Computed values

4H-SiC, pair made of a Si-on-C antisite and the C vacancy (SiC–VC), both defects at cubic (k) sites of the C sublattice, net magnetic moment 1 μB when the charge is -1 and 0 μB when it is -2
functional: DFT-r2SCAN
remark: the same atoms are lower as another defect; it has rearranged away from the named sites; such energies were too low in their lab check
vertical electron photoionization energy of the defect in charge state -2: 0.64 eV
classical (Franck-Condon) emission energy for radiative hole capture at charge -2: 1.97 eV

cubic Y₂O₃, Al dopant on an Y site (AlY), yttrium site having 6 oxygen neighbours, mean distance 2.28 Å, excess of spin-up over spin-down worth 0 μB at charge 0 and 1 μB at charge -1
functional: DFT-HSE06
remark: such energies were too low in their lab check
vertical electron photoionization energy of the defect in charge state -1: 1.64 eV

ferroelectric orthorhombic HfO₂, W dopant on a Hf site (WHf), net spin moment: 2 μB for charge -2, 1 μB for charge -3
functional: DD-r2SCAN
remark: one charge is never the lowest (negative U); such values missed their lab check
vertical electron photoionization energy of the defect in charge state -3: 2.55 eV
classical (Franck-Condon) emission energy for radiative hole capture at charge -3: 4.32 eV

ordered Hf₀.₅Zr₀.₅O₂ [Pc], pair made of a F dopant on an O site and an interstitial H atom (F_O–Hᵢ), on the O sublattice with 1 Hf and 2 Zr neighbours, average bond length 2.11 Å, total magnetization 0 μB for q = 0 and 1 μB for q = -1
functional: DD-r2SCAN
remark: one charge is never the lowest (negative U); such values missed their lab check
vertical electron photoionization energy of the defect in charge state -1: 1.71 eV

sapphire (Al₂O₃), pair made of a La dopant on an Al site and the O vacancy (LaAl–VO), net spin moment: 1 μB for charge -1, 0 μB for charge -2
functional: DFT-HSE06
remark: the spin is unsure; such energies were too low in their lab check
vertical electron photoionization energy of the defect in charge state -2: 1.37 eV
classical (Franck-Condon) emission energy for radiative hole capture at charge -2: 6.75 eV

bixbyite In2O3 [Ia-3], F on O's site next to a vacancy of In, on the In site with 6 O neighbours at a mean 2.19 Å, net spin 2 μB at charge +2 and 1 μB at charge +1
functional: DFT-r2SCAN
remark: the same atoms are lower as another defect; one charge would lose its carrier to a band; the host also self-traps holes; such energies were too low in their lab check
vertical photoionization energy for hole emission from charge state +2: 0.66 eV

zinc-blende GaP, Nb dopant on a Ga site (NbGa), net spin moment: 2 μB for charge 0, 1 μB for charge -1
functional: DFT-r2SCAN
remark: the spin is unsure; such energies were too low in their lab check
vertical electron photoionization energy of the defect in charge state -1: 0.11 eV
classical (Franck-Condon) emission energy for radiative hole capture at charge -1: 1.74 eV

monoclinic Ga₂O₃, pair made of a Ca dopant on a Ga site and an interstitial H atom (Ca_Ga–Hᵢ), gallium site having 6 oxygen neighbours, mean distance 2.00 Å, excess of spin-up over spin-down worth 1 μB at charge +1 and 0 μB at charge 0
functional: DD-r2SCAN
remark: the host also self-traps holes; such values missed their lab check
vertical photoionization energy for hole emission from charge state +1: 2.72 eV

monoclinic ZrO2 [P21/c], Y on Zr's site, net spin 2 μB at charge +1 and 1 μB at charge 0, in a metastable form at charge +1
functional: DD-r2SCAN
remark: the same atoms are lower as another defect; the host also self-traps holes; such values missed their lab check
vertical photoionization energy for hole emission from charge state +1: 1.96 eV

α-GaN, pair made of a P dopant on a N site and the Ga vacancy (PN–VGa), net spin moment: 1 μB for charge 0, 0 μB for charge -1
functional: HISS
remark: the same atoms are lower as another defect; it has rearranged away from the named sites; such values missed their lab check
vertical electron photoionization energy of the defect in charge state -1: 2.62 eV
classical (Franck-Condon) emission energy for radiative hole capture at charge -1: 1.44 eV

Si2N2O [Cmc21], Sb on Si's site, net spin 1 μB at charge -2 and 0 μB at charge -3, in a metastable form at charge -3
functional: DD-r2SCAN
remark: one charge is never the lowest (negative U); the same atoms are lower as another defect; such values missed their lab check
vertical electron photoionization energy of the defect in charge state -3: 2.84 eV
classical (Franck-Condon) emission energy for radiative hole capture at charge -3: 5.20 eV
vertical photoionization energy for hole emission from charge state -2: 8.01 eV

beta-Si3N4 [P63/m], Ge on Si's site next to Ge on Si's site, net spin 1 μB at charge -1 and 0 μB at charge -2, in a metastable form at charge -2
functional: HISS
remark: one charge is never the lowest (negative U); such values missed their lab check
vertical electron photoionization energy of the defect in charge state -2: 2.42 eV
classical (Franck-Condon) emission energy for radiative hole capture at charge -2: 4.20 eV

alpha-quartz SiO₂, pair made of the O vacancy and an interstitial H atom (V_O–Hᵢ), net magnetization 1 μB (q = 0), 0 μB (q = -1), metastable geometry for q = 0
functional: DFT-HSE06
remark: one charge is never the lowest (negative U); such energies were too low in their lab check
vertical electron photoionization energy of the defect in charge state -1: 4.86 eV
classical (Franck-Condon) emission energy for radiative hole capture at charge -1: 2.96 eV
vertical photoionization energy for hole emission from charge state 0: 7.81 eV